DFT results

## Ba2MnGe2O8 in P4bm
PBE+U results
formation enthalpy: -2.5 eV atom⁻¹

## Sn₂ScTaO₆ in P4/mmm, #123
GGA-PBE results
formation enthalpy: -2.2 eV atom⁻¹

## SrPbRu₂O₆ in I4̄2m, #121
GGA-PBEsol results
formation enthalpy: -1.5 eV atom⁻¹

## K2NiF4-type dicalcium silicate in I4/mmm, #139
r2SCAN+rVV10 results
remark: doubtful: it includes the strain energy of another functional's geometry
formation enthalpy: -3.3 eV atom⁻¹
observed: Ca2SiO4 (β (larnite), P21/c): formation enthalpy -2255 kJ/mol (298.15 K)

## ZrTaWC3 in P-3m1, P-3m1 order with 0% unlike pairs
LDA results
remark: doubtful: it includes the strain energy of another functional's geometry
formation enthalpy: -0.5 eV atom⁻¹

## B2 CoFe
RPBE results
formation enthalpy: -0.1 eV atom⁻¹

## SnZrO₃ in P4mm, #99
r²SCAN results
formation enthalpy: -2.6 eV atom⁻¹

## Al₄N₃P in P3m1, #156
PBE+D3(BJ) results
remark: doubtful: the cell may not be fully relaxed
formation enthalpy: -0.6 eV atom⁻¹

## Mn3Fe3Sn2 in P4mm
GGA-PBE results
remark: doubtful: it includes the strain energy of another functional's geometry
formation enthalpy: 0.2 eV atom⁻¹

## In₃Ga₃Sb₂As₄ in Pm, #6
GGA-PBEsol results
formation enthalpy: -0.2 eV atom⁻¹

## Sn4S3Se2Te3 in Pm
r²SCAN results
remark: doubtful: it includes the strain energy of another functional's geometry
formation enthalpy: -0.3 eV atom⁻¹

## InGaSe₂ in P6̄m2, #187
PBEsol+D3(BJ)-ATM results
formation enthalpy: -0.5 eV atom⁻¹

## MgCd3O4 in P-43m
GGA-PBE results
formation enthalpy: -1.4 eV atom⁻¹

## Al₂PSb in R3m, #160
r2SCAN+D3(BJ) results
remark: doubtful: it includes the strain energy of another functional's geometry
formation enthalpy: -0.4 eV atom⁻¹

## InSc₄N₅ in R3̄m, #166
GGA-PBE results
formation enthalpy: -1.4 eV atom⁻¹

## Ta₂VSi₃C₆ in P3m1, #156
AM05 results
remark: doubtful: it includes the strain energy of another functional's geometry
formation enthalpy: 0.1 eV atom⁻¹

## HfTa₃Al₂C₂ in P3m1, #156
r2SCAN+rVV10 results
remark: doubtful: it includes the strain energy of another functional's geometry
formation enthalpy: -0.7 eV atom⁻¹

## WMo₃SSe₇ in P3m1, #156
PET-MAD-S 1.6 (machine-learned potential) results
remark: doubtful: it includes the strain energy of another functional's geometry
formation enthalpy: -0.7 eV atom⁻¹

## Ge₃P₄ in P6₃/m, #176
TPSS results
remark: doubtful: it includes the strain energy of another functional's geometry
formation enthalpy: 0.2 eV atom⁻¹

## Tl₂Ga₂SeTe₃ in Cmcm, #63
PET-OMAD-S (machine-learned potential) results
formation enthalpy: -0.4 eV atom⁻¹

## KScRu2O6 in I-42m
optB86b-vdW results
remark: doubtful: it includes the strain energy of another functional's geometry
formation enthalpy: -1.8 eV atom⁻¹

## TaRu in R3̄m, #166
GGA-PBEsol results
formation enthalpy: 0.0 eV atom⁻¹

## In₇N₂P₃As₂ in Cm, #8
LDA results
remark: doubtful: it includes the strain energy of another functional's geometry
formation enthalpy: -0.1 eV atom⁻¹

## K2Zn3P2Br2 in Ima2
PET-MAD-S 1.6 (machine-learned potential) results
formation enthalpy: -0.9 eV atom⁻¹